DD-RSH-CAM gives Al2TaNbO8 in P2, No. 3 a theoretical band gap of 5.94 eV.
PBEsol gives Au2In2S3Te in C2, No. 5 (remark: doubtful) a mean electron mass of 0.31 m_e.